Crystal & Case & Theory & Remark & Result \\
\hline
gas-phase reaction Si(OCH3)3(CH2CH2CH3) + SiCl(OSiH3)3 → SiCl(OCH3)2(CH2CH2CH3) + Si(OCH3)(OSiH3)3 & second reactant: a molecular model of a chloride; surface modeled: silica & PW6B95-D3(BJ)//ωB97X-D3(BJ) & not checked against measurements & reaction enthalpy at 298 K -15.0 kJ/mol \\
vapor-phase conversion of GaF$_{3}$ and SiCl$_{3}$ into GaF$_{2}$ and SiCl$_{3}$F by an abstraction mechanism & - & ωB97M-V//ωB97X-D3(BJ) & - & reaction enthalpy at 298 K -142.8 kJ/mol; Gibbs energy of reaction at 100 °C and 1 bar -142.1 kJ/mol; Gibbs energy of reaction at 200 °C and 1 bar -141.9 kJ/mol; Gibbs energy of reaction at 300 °C and 1 bar -141.7 kJ/mol; Gibbs energy of reaction at 400 °C and 1 bar -141.4 kJ/mol \\
gas-phase addition RuO4 + SiCl(CH3)3 → RuO3(Si(CH3)3(O))Cl & - & PW6B95-D3(BJ)//ωB97X-D3(BJ) & not checked against measurements; a species has a lower, rearranged form; a ground state's spin is unsure & reaction enthalpy at 298 K 78.4 kJ/mol \\
gas-phase oxidative addition Ir(EtCp)(CO) + CH3OH → IrH(CH3O)(EtCp)(CO) & - & PBE0-D3(BJ)//ωB97X-D3(BJ) & the same calculation in ωB97M-V missed its lab check on transition metals' reaction enthalpies; strong spin-orbit coupling is left out & reaction enthalpy at 298 K -141.8 kJ/mol \\
gas-phase reaction of the precursor Rh(C$_{2}$H$_{4}$)(acac) with the co-reactant CH$_{3}$OH, giving RhH(C$_{2}$H$_{4}$)(CH$_{3}$O)(acac) by oxidative addition & acac: acetylacetonate & r²SCAN-D4//ωB97X-D3(BJ) & the same calculation in ωB97M-V missed its lab check on transition metals' reaction enthalpies & reaction enthalpy at 298 K -70.2 kJ/mol \\
the gas-phase oxidative addition Ru(CH2CHCH2)2 + NH3 → RuH(CH2CHCH2)2(NH2) & - & PW6B95-D3(BJ)//ωB97X-D3(BJ) & the same calculation in ωB97M-V missed its lab check on transition metals' reaction enthalpies & reaction enthalpy at 298 K -31.4 kJ/mol \\
gas-phase ligand exchange between NiCl$_{2}$ and SiH$_{2}$I$_{2}$ to form NiClI and SiH$_{2}$ClI & - & PW6B95-D3(BJ)//ωB97X-D3(BJ) & not checked against measurements & reaction enthalpy at 298 K -32.5 kJ/mol \\
the gas-phase protolysis SiH3N(CH3)2 + CH3SH → SiH2(N(CH3)2)(SCH3) + H2 & - & r²SCAN-D4//ωB97X-D3(BJ) & - & reaction enthalpy at 298 K -63.8 kJ/mol \\
gas-phase reaction of the precursor Rh(C$_{2}$H$_{4}$)$_{2}$(acac) with the co-reactant Si$_{2}$H$_{6}$, giving Rh(C$_{2}$H$_{4}$)$_{2}$(SiH$_{3}$)$_{2}$(acac) by oxidative addition & acac: acetylacetonate & PBE0-D3(BJ)//ωB97X-D3(BJ) & the same calculation in ωB97M-V missed its lab check on transition metals' reaction enthalpies & reaction enthalpy at 298 K -47.4 kJ/mol \\
the gas-phase abstraction Sc(N(CH3)2)3 + Cl → Sc(CH3NCH2)(N(CH3)2)2 + HCl & - & PW6B95-D3(BJ)//ωB97X-D3(BJ) & the same calculation in ωB97M-V missed its lab check on transition metals' reaction enthalpies & reaction enthalpy at 298 K -97.5 kJ/mol \\
gas-phase ligand exchange Rh(hfac)(CO)2 + SiH3N(CH3)2 → Rh(N(CH3)2)(CO)2 + SiH3OC(CF3)(CHC(CF3)(O)) & hfac: hexafluoroacetylacetonate & ωB97M-V//ωB97X-D3(BJ) & not checked against measurements & reaction enthalpy at 298 K 153.6 kJ/mol; Gibbs energy of reaction at 100 °C and 1 bar 144.2 kJ/mol; Gibbs energy of reaction at 200 °C and 1 bar 142.0 kJ/mol; Gibbs energy of reaction at 300 °C and 1 bar 139.8 kJ/mol; Gibbs energy of reaction at 400 °C and 1 bar 137.7 kJ/mol \\
reaction of Ta(N(CH$_{3}$)$_{2}$)5 with Al(CH$_{3}$)$_{3}$ in the gas phase to give Ta(N(CH$_{3}$)$_{2}$)4(CH$_{3}$) and Al(N(CH$_{3}$)$_{2}$)(CH$_{3}$)$_{2}$ & - & r²SCAN-D4//ωB97X-D3(BJ) & not checked against measurements & reaction enthalpy at 298 K -5.6 kJ/mol \\